[optPBE-vdW] Zn2AuPt3 (space group P4/mmm), neutral interstitial oxygen atom (O_i), 24 atoms per supercell, pure elements as reference (remark: doubtful: it includes the strain energy of another functional's geometry): E_form = 2.48 eV